{"formula": "silicon (Si)", "case": "C(Si)-N(Si), charge 0, spin 1/2, about C3v symmetry, nucleus: Si with 4 Si at 2.35 to 2.36 Å, 6.14 Å from the atom with the most spin, mean of 3 alike", "xc": "HSE06 hybrid DFT", "remark": "sensitive to the k-mesh; the isotropic part lacks core polarization", "principal ²⁹Si hyperfine value (smallest in size) [MHz]": -3.06, "principal ²⁹Si hyperfine value (middle in size) [MHz]": -3.08, "principal ²⁹Si hyperfine value (largest in size) [MHz]": -6.23}